Simulation summary

Compound  Symmetry  Case  Method  Remark  Surface energy [J/m2]
(101̄1) Zr₂N₂Se surface  P6₃/mmc  6.1 Å thick film  r²SCAN+rVV10  -  1.76
(101) Y₂Ti₂O₅S₂ surface  I4/mmm  3.7 Å thick film  PET-OMAD-S (machine-learned potential)  -  0.76
V₃WCr intermetallic  C2/m  (001)-oriented surface, 17.5 Å thick film  r²SCAN+rVV10  doubtful: it includes the strain energy of another functional's geometry  3.44
HfRu₂Si₂ (hafnium ruthenium silicide)  I4/mmm  (100)-oriented surface, 8.1 Å thick film  WC  doubtful: it includes the strain energy of another functional's geometry  2.66
LuMn₂Ge₂ (lutetium manganese germanide)  I4/mmm  (100)-oriented surface, 7.7 Å thick film  HSE06 hybrid DFT  doubtful: it includes the strain energy of another functional's geometry  1.49
(001) Ti₂GeO₆ surface  P4₂/mnm  13.2 Å thick film  rigid-ion Morse (force field)  -  2.38
YLuS₃ (yttrium lutetium sulfide)  Cmcm  (110)-oriented surface, 3.6 Å thick film  GGA-PBEsol  -  0.96
(101̄1) AgAsO₃ surface  R3̄  12.4 Å thick film  r2SCAN meta-GGA  doubtful: it includes the strain energy of another functional's geometry  0.61